Simulation summary

| compound | symmetry | functional | result |
|---|---|---|---|
| LuYCl$_{6}$ | C2, monoclinic | r²SCAN0 | volume 31.3 Å³/atom |
| Al2CrS4 | I222 | r2SCAN | heat of formation -1.07 eV per atom |
| AgBrCl | C2/m, monoclinic | r²SCAN+rVV10 | lowest zone-center optical phonon frequency 34 cm-1; highest Γ-point phonon frequency including LO–TO splitting 249 cm-1 |
| LuZr$_{2}$Te$_{2}$ | I4mm, tetragonal | PBE | largest local moment 0.53 μ_B; volume magnetization μ$_{0M}$ 0.00 T; magnitude of the spin polarisation of the Fermi-level density of states 0.0 %; energy change from FM to the most stable non-FM ordering -29 meV per magnetic atom |